Calculated properties

r²SCAN predicts that Pt at the bcc Mo Σ5 (210)[001] symmetric tilt GB (Mo substitutional site, 1.0 Å off the boundary plane, 1 solute/0.89 nm²) (remark: this method missed its lab check) has an E_seg relative to a substitutional site in bulk Mo (negative if bound) of -1.13 eV. PBEsol gives the Mo(110)/BCC Ta(110) coincidence interface doped with Zr (one impurity atom per 0.63 nm², near-coincidence match of 9:8 surface cells, in-plane rotation 19.5°, misfit accommodated by straining the tantalum 1.1% and 1.1%) (remark: not checked against measurements; an idealized interface, with no sites tried inside the Ta; an atom of the conductor has entered the other material) an energy change on moving the solute from a substitutional site in bulk Mo to the most stable segregation site of 0.11 eV.